First-principles data

melt-quenched amorphous InGaZnO₄ (quench rate 270 K/ps), Zn atom (bonded to 4 O at 1.88 to 2.13 Å), no defects, quench #4 by LAK on r²SCAN geometries (remark: such values missed their lab check; a learned potential made the glass) → QCC C_Q for Zn-67 -24.6 MHz